DFT results

1. cesium rubidium gold phosphide (CsRbAuP) [Amm2], Ge substituting for P (6-fold site), sublattice concentration 1/8: HSE06 hybrid DFT (remark: doubtful: it includes the strain energy of another functional's geometry) substitution energy 1.34 eV
2. Ga3AlBAs5 [Cm], (0 1 0) face, film thickness 5.8 Å: sX-LDA calculated band gap 0.51 eV
3. Mg3CdZn2Se6 [Cm], Cl substituting for Se (site 2 of 6), 1 in 18: r2SCAN meta-GGA lattice constant a 15.41 Å, lattice constant b 4.153 Å, lattice constant c 9.979 Å, mean distance from the doped site to its 4 nearest neighbours 2.668 Å, change in volume per atom 0.746 %
4. potassium zinc phosphide (KZnP), (11-20) slab, ~10 Å thick, indexed on the ordered crystal's axes, outermost K replaced by Cs: HSE06 hybrid DFT calculated smallest direct gap 1.903 eV